- hexagonal titanium disilicide (TiSi2) (No. 180), C40 crystal, stretched in the [0001] direction, cell otherwise free to relax: r2SCAN (remark: past the first instability in r2SCAN) smallest Christoffel matrix eigenvalue ρv² over all directions at 12.5% tensile strain 55.9 GPa, smallest Christoffel matrix eigenvalue ρv² over all directions at 15% tensile strain 47.2 GPa, smallest Christoffel matrix eigenvalue ρv² over all directions at 17.5% tensile strain 23.6 GPa